DFT results

With r2SCAN+rVV10//rev-vdW-DF2, we obtain for HCHO* decomposition to CH₂* and O* on the (111) face of rhodium carrying 1.9 acetylacetonate groups per square nanometer (1.57 nm² cell, acac: acetylacetonate) (remark: the same calculation in rev-vdW-DF2 missed its lab check on clean surfaces' barriers; any barrier to entering the layer is left out; the slab's lower magnetic state isn't used) a transition-state energy relative to the gas-phase reactant of -0.20 eV.